| formula | system | theory | remark | non-dissociative adsorption energy (negative if bound) [eV] |
|---|---|---|---|---|
| SiOCH, modeled as methylated amorphous SiO$_2$ with 2.8 Si-CH$_3$ and 1.4 OH per nm² | pentakis(dimethylamido)tantalum adsorbed on a full inhibitor layer of acetic acid (bound by AcOH + OH* → C2H3O2* + H2O; 0.7 per nm²), 1.45 nm² supercell | optB88-vdW//r²SCAN+rVV10 | not checked against measurements; one patch of a glass that a learned potential made; the slab may have a lower form | -0.93 |
| a-Ta$_2$O$_5$ slab with 4.7 surface OH per nm² | bis(ethylcyclopentadienyl)ruthenium adsorbed on a full inhibitor layer of ethanol (bound by EtOH + OH* → C2H5O* + H2O; 4.7 per nm²), less one molecule per cell,, 1.27 nm² supercell | HSE06-D3(BJ)//r²SCAN+rVV10 | not checked against measurements; one patch of a glass that a learned potential made; the slab has a lower form | -0.93 |
| clean TiSi$_2$(001) with the C54 structure | tricarbonyl(trimethylenemethane)ruthenium adsorbed on a full inhibitor layer of acetic acid (bound by AcOH → C2H3O2* + H*; 3.2 per nm²), 1.57 nm² supercell | r²SCAN+rVV10 | not checked against measurements; the slab has a lower form | -0.75 |
| bare TiN(100) slab | tetrakis(dimethylamido)hafnium adsorbed on a full inhibitor layer of butylphosphonic acid (bound by BuPO3H2 → PC4H10O3* + ½ H2; 5.6 per nm²), less one molecule per cell,, 1.78 nm² supercell | r²SCAN+rVV10 | not checked against measurements | -0.59 |
| Ru (0001), bare | tetrakis(tert-butoxo)hafnium adsorbed on a full inhibitor layer of butanal (bound by butanal → C4H7O* + ½ H2; 3.8 per nm²), 1.57 nm² supercell | rev-vdW-DF2//r²SCAN+rVV10 | not checked against measurements | -0.91 |
| a-HfO$_2$ slab with 6.7 surface OH per nm² | HfCl4 adsorbed on a full inhibitor layer of 2,2,6,6-tetramethyl-3,5-heptanedione (enol) (bound by Hthd + OH* → C11H19O2* + H2O; 1.7 per nm²), 1.19 nm² supercell | r²SCAN+rVV10 | not checked against measurements; one patch of a glass that a learned potential made | -0.43 |
| Pt (111), bare | aniline adsorbed, 1.07 nm² supercell | rev-vdW-DF2//r²SCAN+rVV10 | this method missed its lab check on desorption; its electronic state is in doubt | -2.17 |
| Cu (111), bare | (diisopropylamino)silane adsorbed, 0.88 nm² supercell | optB88-vdW//r²SCAN+rVV10 | not checked against measurements | -0.71 |
| NH$_2$/NH-terminated amorphous Si$_3$N$_4$ (4.3 NH$_2$/nm², 4.3 NH/nm²) | (1,3-cyclohexadiene)(p-cymene)ruthenium adsorbed on a full inhibitor layer of acetic acid (bound by AcOH + NH2* → C2H3O2* + NH3; 4.3 per nm²), less one molecule per cell,, 1.16 nm² supercell | HSE06-D3(BJ)//r²SCAN+rVV10 | not checked against measurements; one patch of a glass that a learned potential made; the slab has a lower form | -1.04 |
| hydroxylated m-ZrO$_2$(-111) with 4.5 bridging OH/nm² | tetrakis(dimethylamido)zirconium adsorbed on a full inhibitor layer of (dimethylamino)trimethylsilane (bound by SiMe3(NMe2) + H* → SiC3H9* + C2H7N; 3.0 per nm²), 1.33 nm² supercell | HSE06-D3(BJ)//r²SCAN+rVV10 | not checked against measurements | -0.80 |
| W (110), bare | tetrakis(dimethylamido)hafnium adsorbed, 1.13 nm² supercell | r²SCAN+rVV10 | - | -4.02 |
| Mo (110), bare | bis(acetylacetonato)dioxomolybdenum adsorbed on a full inhibitor layer of acetylacetone (enol) (bound by Hacac → C5H7O2* + ½ H2; 3.3 per nm²), 1.54 nm² supercell | r²SCAN+rVV10 | not checked against measurements | -0.89 |
| a-Al$_2$O$_3$ (F coverage: 7.2 nm⁻²) | tricarbonyl(trimethylenemethane)ruthenium adsorbed, 1.11 nm² supercell | rev-vdW-DF2//r²SCAN+rVV10 | not checked against measurements; one patch of a glass that a learned potential made; the slab has a lower form | -0.97 |
| Si(100)-(2×1), with one H on each dimer atom | PCl3 adsorbed, 1.18 nm² cell | optB88-vdW//r²SCAN+rVV10 | not checked against measurements | -0.43 |
| amorphous TiO2 with 4.1 OH per nm² | methoxo(methyl)bis(methylcyclopentadienyl)hafnium adsorbed, 1.46 nm² cell | ωB97M-V//r²SCAN+rVV10 | not checked against measurements; one patch of a glass that a learned potential made | -1.75 |
| AlN(0001), with NH2 on three in four of the top Al atoms and NH3 on the rest | tris(acetylacetonato)ruthenium adsorbed, 1.00 nm² cell | optB88-vdW//r²SCAN+rVV10 | not checked against measurements; crowded by its periodic images; the polar slab has an unscreened field | -1.12 |